Simulation summary

Compound & Space group & Case & Theory & Work function [eV] \\
\hline
In4Sn & P4/nbm & (001) surface, 13.1 Å film & PBEsol & 4.02 \\